Calculated properties

## La₂SiO₅ (P2₁/c)
PBE0 results
remark: without LO-TO splitting
highest Γ-point phonon frequency: 1010 1/cm

## Ta₂TiC₃(010) slab (Immm)
r2SCAN results
surface energy σ: 1.79 J/m2

## CdTl₂GeTe₄ (I-42m)
HSE06 results
minimum vertical separation between the two lowest conduction bands near the CBM (HSE06, up to 5 eV): 0.45 eV

## CuHg2GaS4 (I-42m)
r2SCAN results
bulk modulus B: 69 GPa

## CoTi₄Sb₂ (I4/mcm)
r2SCAN+rVV10 results
computed energy gap: 0.00 eV

## BeHg₃Te₄ (I-42m)
HSE06 results
computed direct gap Eg^dir: 0.79 eV

## MgBa₂Si₂O₇ (C2/c)
r2SCAN+rVV10 results
total magnetic moment per atom: 0.00 μ_B/atom

## LiLaSe2 (R-3m)
HSE06 results
computed energy gap: 2.44 eV